First-principles data

At the r²SCAN+rVV10 level, a short-circuited TaN(111)/Hf$_{0.5}$Zr$_{0.5}$O$_2$(001)/TaN(111) capacitor with a polar Pca2_1 film and Ta-terminated electrodes (8 cation planes thick, ordered alloy, rock-salt TaN strained to fit the film, abrupt single-domain model, polarization counted from cubic fluorite, with 1/2 O added and 1/2 H added for each outermost cation at its top interface, polarized toward the top interface, at the interface that the polarization points away from) (remark: not checked against measurements; an electrode reconstructed) shows a number of contacts per unit area between film Zr and electrode Ta atoms of 13.9 per nm², a shortest Zr(film)–Ta(electrode) distance of 3.00 Å and an average length of interfacial contacts between Zr atoms of the film and Ta atoms of the electrode of 3.48 Å.
According to rev-vdW-DF2//r²SCAN+rVV10, the removal of one surface atom as NH3(g) on GaN(10-10) carrying 1.0 × 10¹⁴ HCl cm⁻² on a termination of one OH per top Ga and one H per top N (cell area 0.99 nm²) (remark: not checked against measurements; a rebuilt layer, which a real surface needn't reach; an upper bound) has an energy required for removal at the least strongly held site found, any ligands being taken from the surface of 0.52 eV.
According to HISS, a threefold-coordinated N with a dangling bond (bonded to three Ga) near the HfO<sub>2</sub>/GaN(0001) interface (1.1 Å into the GaN from interface 2, the N face, (000-1), of GaN against HfO2, total charge +1, reaction: N-H + H on an anion → bare N + H2) (remark: one path at one site in one model; the bonds that change differ from those named; may include a change elsewhere in the stack; more than one step, with one saddle converged; a lower spin state wasn't relaxed; not checked against measurements) has a relative TS energy (reference: neutral dangling bond alone + H$_2$ gas + hole at E$_v$ of GaN) of 0.82 eV.
At the RPBE level, vacancy-trapped sulfur in cubic Co (space group Fm-3m) (ferromagnetic host, sulfur adjacent to 12 cobalt atoms, counting the energy to form the vacancy, supplied by H$_2$S giving off H$_2$) (remark: not checked against measurements; it has a very soft mode at the vacancy, so its vibrations are rough) shows a ZPE-corrected solution energy of 1.10 eV.
According to ωB97M-V/SMD//B3LYP-D4, the intermediate in the aqueous cleavage of the Si-O bond of SiH(SiH3)2-OH (a cluster model of silicon) by acid hydrolysis with H3O⁺ (3 further explicit waters, etchant at 1 mol/L, associative path; at this point: adduct) has a Wiberg index of the scissile Si–O bond to the leaving group of 0.25, an IAO charge on the central Si atom of 0.60 e and a q$_{IAO}$(leaving O) of -0.73 e.
According to rev-vdW-DF2//r²SCAN+rVV10, the reaction Hf(acnac)* + F* + Hacnac(g) → Hf(acnac)2* + HF(g) (acnac = 4-iminopent-2-en-2-olate) at a top Hf atom (originally bonded to 6 F; already out on the surface, 6.3 Å from its lattice site) on F-terminated m-HfO$_2$(-111) (18.3 F nm⁻²) (restructured surface, 1.31 nm² supercell) (remark: not checked against measurements; the surface has many rebuilt forms, and lower ones may exist; the surface is metastable, as it has a lower form) has a ligand uptake energy (negative = exothermic) of -0.70 eV.
According to rev-vdW-DF2, the step Al(CH$_3$CH(CH$_2$)CH$_3$)3* ⟶ Al(CH$_3$CH(CH$_2$)CH$_3$)2* + CH$_3$CH(CH$_2$)CH$_3$* over Al/Ni-terminated NiAl(110) bearing 6.1 × 10¹⁴ Cl atoms cm⁻² (A = 1.64 nm²) (remark: the saddle has no imaginary mode on a rigid slab; the layer rearranges into a higher form than its reference, and a lower one may exist; the search may have missed a lower arrangement of the layer; the saddle is mainly another motion than the bond's breaking) has a d$_{TS}$(Al-C), breaking bond of 2.67 Å, a net adsorbate charge at the transition state from Bader analysis of -0.03 e and a ZPE(TS) − ZPE(reactant state) of 0.05 eV.
At the r²SCAN-D4//ωB97X-D3(BJ) level, the gas-phase ligand exchange via proton transfer HfF$_4$ + CH$_3$CH(CH$_3$)OH → Hf(CH$_3$CH(CH$_3$)O)F$_3$ + HF (remark: the same calculation in ωB97M-V missed its lab check on activation energies; the saddle lies below the separated products) shows an enthalpy of the singlet transition state relative to the separated reactants at 298 K of -18.2 kJ mol⁻¹.
At the r²SCAN on r²SCAN+rVV10 geometries level, the reaction Si-CH3 + HBr → Si-Br + CH4 of one molecule with one Si-CH3 bond in porous organosilicate glass (SiCOH) with two methyl groups to three Si (modelled as Si27C18O45H54) (at one 1.84 Å bond picked for a low product, with the attacked Si bonded to 3 O and 1 C, and the leaving C to 3 H and 1 Si at angles of 110°, 111° and 111° to the bond) (remark: barely checked against measurements; the glass is a bond-switching model; probably about 0.2 eV too low, to judge by coupled cluster on molecules) shows an energy of the transition state with respect to the separated reactants (free molecule and glass) of 1.67 eV and an activation energy relative to the molecule's lowest-energy state next to the bond of 1.73 eV.
At the optB88-vdW//rev-vdW-DF2 level, the reaction C6H6* + O* → cyclo[CCHCHCHCHCH]* + OH* on Ir(100) (remark: not checked against measurements) shows a reaction energy E$_{rxn}$, non-interacting separate adsorbates of 0.68 eV.
At the r²SCAN+rVV10 on rescaled rev-vdW-DF2 geometries level, hydrogen interstitial in the subsurface region of Ru(10-10) (least strongly bound atom of the H adlayer (10.1 nm⁻², 7 per cell), lowest-energy site at a depth of up to 2.15 Å, other adatoms remaining on the surface) (remark: the same calculation in rev-vdW-DF2 missed its lab check on pure metals) shows an E − E(H on surface) of 0.92 eV.
According to HSE06-D3(BJ)//r²SCAN+rVV10, the reaction In* + 3 F* + 3 CH3COOH(g) → In vacancy + In(CH3COO)3(g) + 3 HF(g) at a top In atom (originally bonded to 3 O and 3 F) on fluorinated In$_2$O$_3$(111) surface of the bixbyite phase at a F coverage of 3.4 nm⁻² (cell area 1.78 nm²) (remark: r2SCAN+rVV10 missed its lab check on which materials etch) has an energy of the overall reaction per atom removed of 4.70 eV.